{"compound": "Ta3P5", "space_group": "Cmcm", "system": "+3% biaxial strain in the (010) plane, other dimensions held", "method": "HISS+SOC", "calculated band gap [eV]": 0.00}
{"compound": "Br6 Ca1 Th1", "space_group": "No. 12", "method": "HSE06+D3(BJ)", "calculated band gap [eV]": 4.81}
{"compound": "MgGa2O4", "space_group": "Cmcm", "system": "on the lattice of MgAl2O4", "method": "r2SCAN0", "calculated band gap [eV]": 7.34}
{"compound": "CaZrHf2O7", "space_group": "C2", "method": "GGA-PBEsol", "remark": "doubtful", "hole mass (harmonic mean over directions) [m_e]": 2.408}